Computed values

Cs2RuF2I2Br2 (space group Fmmm); PBEsol (remark: doubtful: the cell and its end members may not have kept one structure); excess enthalpy over a mechanical mixture of I4/mmm Cs<sub>2</sub>RuF<sub>2</sub>Br<sub>4</sub> and I4/mmm Cs<sub>2</sub>RuF<sub>2</sub>I<sub>4</sub> 1.527 meV atom⁻¹